First-principles data

r2SCAN+rVV10 run on a shorted capacitor of polar (Pca21) Hf0.5Zr0.5O2 (001) between Mo(110) electrodes, 8 cation planes thick, ordered alloy, bcc Mo strained to fit the film, abrupt single-domain model, polarization counted from cubic fluorite, with Zn in place of all the outermost cations and 1 O removed for each outermost cation at its top interface, polarized toward the top interface, at the interface that the polarization points away from (remark: not checked against measurements; the film became distorted at an interface) finished: Hf(film)–Mo(electrode) contacts per unit interface area = 12.6 per nm², shortest Hf(film)–Mo(electrode) distance = 2.94 Å, mean interfacial bond length between film Hf and electrode Mo = 3.41 Å